Within r2SCAN+rVV10, the band of the O-H stretch of OH bonded to Hf (one mode per cell) at the reacting site before the step O-H* + ZnEt2 → O-ZnEt* + C2H6 on hydroxylated ($\bar{1}$11) face of monoclinic-phase HfO$_2$ with singly coordinated OH at 2.3 nm⁻² and bridging OH at 2.3 nm⁻² (lateral cell size 1.3 nm²) (remark: such values missed their lab check in r2SCAN+rVV10) is found to have a harmonic wavenumber of 3809 cm⁻¹, an anharmonic frequency (Morse estimate) of 3623 cm⁻¹ and a harmonic frequency with H replaced by D of 2772 cm⁻¹.
Within rev-vdW-DF2, the band of the O-H stretch of OH bonded to two Al (the lower in wavenumber of 2 such; one mode per cell) at the reacting site before the step O-H* + SiCl4 → O-SiCl3* + HCl on hydroxylated α-Al2O3(0001), with 15.3 bridging OH per nm² (1.4 nm² cell) (remark: such values missed their lab check in r2SCAN+rVV10) is found to have a harmonic wavenumber of 3672 cm⁻¹.
Within rev-vdW-DF2, the band of the antisymmetric N-C stretch of CH3 bonded to N (mixed with the rock of CH3 bonded to N; skeletal bend at Si bonded to C, two N and O; the lower in wavenumber of 2 such; one mode per cell) at the reacting site after the step O-H* + SiMe2(NMe2)2 → O-SiMe(NMe2)2* + CH4 on Q³ α-cristobalite SiO$_2$(101) surface (4.9 SiOH nm⁻²) (lateral cell size 1.6 nm²) (remark: such values missed their lab check in r2SCAN+rVV10; the product may have lower forms) is found to have a harmonic wavenumber of 1127 cm⁻¹.
Within ωB97X-D3(BJ), gaseous CBr2 (name: dibromomethylene) is found to have a harmonic frequency 1 of 3 (lowest to highest) of 208 cm⁻¹, a harmonic frequency 2 of 3 (lowest to highest) of 634 cm⁻¹ and a harmonic frequency 3 of 3 (lowest to highest) of 710 cm⁻¹.
Within ωB97X-D3(BJ), gaseous PO2Cl⁻ (doublet, anion of: chlorodioxophosphorus) is found to have a harmonic frequency 1 of 6 (lowest to highest) of 244 cm⁻¹, a harmonic frequency 2 of 6 (lowest to highest) of 264 cm⁻¹, a harmonic frequency 3 of 6 (lowest to highest) of 435 cm⁻¹, a harmonic frequency 4 of 6 (lowest to highest) of 460 cm⁻¹, a harmonic frequency 5 of 6 (lowest to highest) of 1081 cm⁻¹ and a harmonic frequency 6 of 6 (lowest to highest) of 1287 cm⁻¹.
Within rev-vdW-DF2, the band of the N-H stretch of hydrogen-bonded NH bonded to three Al (one mode per cell) at the reacting site after the step N-H* + HfCl4 → N-HfCl3* + HCl on AlN(10$\bar{1}$0) with 1 ML NH$_2$ atop surface Al and 1 ML H atop surface N (one per site) (lateral cell size 0.9 nm²) (remark: the product may have lower forms) is found to have a harmonic wavenumber of 2993 cm⁻¹.
The band of the O-H stretch of hydrogen-bonded OH bonded to Ge (one mode per cell) at the reacting site after the step O-H* + Hf(NEtMe)4 → O-Hf(NEtMe)3* + HNEtMe on Ge(100)-2×1 saturated with one OH and one H per dimer (OH groups aligned on one side of the row) (lateral cell size 1.3 nm²) was studied in r2SCAN+rVV10 (remark: the product may have lower forms), where its harmonic wavenumber equals 3241 cm⁻¹ and its harmonic frequency with H replaced by D equals 2366 cm⁻¹.
Within r2SCAN+rVV10, the band of the umbrella of SiH3 bonded to Ge (one mode per cell) at the reacting site after the step SiH4(g) → SiH3* + H* (at the two atoms of one dimer (bare Si and bare Ge)) on (001) face of silicon (2×1 structure, rest of the surface covered with H) (lateral cell size 2.4 nm²) (remark: the product may have lower forms) is found to have a harmonic wavenumber of 855 cm⁻¹ and a harmonic frequency with H replaced by D of 634 cm⁻¹.
An interstitial fluorine atom adjacent to an interstitial hydrogen atom in InGaZnO$_4$ (No. 10) (Ga and Zn ordered in rows, charge 0, C1 symmetry, local vibrational mode: the 2nd highest of 6, a bend or wag of H across its bond to O) was studied in PBEsol at r2SCAN's lattice, where its harmonic vibrational frequency (84-site supercell, single k-point) equals 1035 cm⁻¹.
A native silicon interstitial in zinc-blende Si$_{0.5}$Ge$_{0.5}$ (an ordered alloy, charge 0, C1 symmetry, local vibrational mode: the highest of 4) was studied in HSE06 at r2SCAN's lattice, where its harmonic vibrational frequency (64-site supercell, single k-point) equals 490 cm⁻¹.
Al on Si's site in HfSiO4 (I41/amd) (charge -1, D2d symmetry, local vibrational mode: the only one, 2-fold degenerate, in a phonon gap) was studied in r2SCAN meta-GGA (remark: its lab check passed, but had no case like this), where its harmonic wavenumber equals 832 cm⁻¹.
Within ωB97X-D3(BJ), gaseous SnH2 (name: tin dihydride) is found to have a harmonic frequency 1 of 3 (lowest to highest) of 817 cm⁻¹, a harmonic frequency 2 of 3 (lowest to highest) of 1778 cm⁻¹ and a harmonic frequency 3 of 3 (lowest to highest) of 1781 cm⁻¹.